Task: estimate the PBE+D3(BJ) result for Sb incorporated on the P sublattice (Sb_P) (site 1 of 3) in As₄P₃Cl₃ (Pc, No. 7) (sublattice concentration 1/12).
Answer: calculated widest gap near the Fermi level 0.584 eV and calculated gap between filled and empty levels 0.584 eV

Q: What does DFT-PBE give for a neutral In-site vacancy (V_In) in InLiO (P4/mmm, No. 123) (24-atom supercell, referenced to the pure elements) (remark: doubtful: it includes the strain energy of another functional's geometry)?
A: The defect formation energy is 0.64 eV.

Q: What does DFT-HSE06 give for Na₃In₂CoO₆(0 1 0) surface (C2/m, No. 12) (4.7 Å thick layer)?
A: The ionization potential is 5.38 eV.

Task: estimate the DFT-PBEsol result for Ta₂NbGe₆(0 0 1) surface (C222, No. 21) (6.8 Å thick layer).
Answer: density of states within about 0.2 eV of the Fermi level 0.934 states/eV per atom

Task: estimate the PET-OMat-S (machine-learned potential) result for In3GaSe4 (I422).
Answer: energy of mixing from InSe and GaSe in the I4/mcm structure 34.85 meV/atom

Q: What does AM05 give for In₂GaAs₃(1 0 0) surface (Imm2, No. 44) (8.4 Å thick layer)?
A: The electron affinity is 3.68 eV.

Q: What does DFT-PBEsol give for a neutral Si vacancy (next to 3 Si and 1 Sn) in Si3Ge2Sn (P3m1) (24-atom cell, from the pure elements)?
A: The defect formation energy is 1.13 eV.

Task: estimate the HSE06@PBE result for Ga₃P₂As(0 1 0) surface (Imm2, No. 44) (11.8 Å thick layer).
Answer: calculated smallest direct gap 2.015 eV

Q: What does DFT-PBEsol give for the (10-10) surface of Co2Cu (P-3m1) (8.5 Å film)?
A: The density of states within about 0.2 eV of the Fermi level is 0.867 states/eV per atom, the spin polarisation near the Fermi level is -61.99 % and the largest spin moment on one atom is 1.793 μB.

Task: estimate the SCAN result for Ti incorporated on the Zr sublattice (Ti_Zr) in t-zirconia (sublattice concentration 1/8).
Answer: calculated widest gap near the Fermi level 3.888 eV and calculated gap between filled and empty levels 3.888 eV
In experiments on undoped ZrO2 (tetragonal, P42/nmc), the band gap is 5.8 eV.

Q: What does PBE+D3(BJ) give for Mo₂S₂SeTe (Pm, No. 6)?
A: The energy of formation is -0.72 eV per atom.

Task: estimate the PBE+D3(BJ) result for a neutral Ge vacancy in GeSn3 (P2/m) (32-atom cell, Sn-rich) (remark: doubtful: it includes the strain energy of another functional's geometry).
Answer: defect formation energy 0.31 eV